DFT results

HSE predicts that Sc on Ga's site next to interstitial F in wurtzite GaN in P63mc (charge 0, spin 1/2, about Cs symmetry, nucleus: Ga with 4 N at 1.95 to 1.96 Å, 2.7 Å from the atom with the most spin) (remark: this charge is never the stable one; the isotropic part lacks core polarization) has a smallest-magnitude principal value of the ⁶⁹Ga hyperfine tensor of -23.5 MHz, a ⁶⁹Ga A-tensor eigenvalue of intermediate magnitude of -25.1 MHz and a ⁶⁹Ga principal hyperfine coupling constant (largest in magnitude) of -26.1 MHz.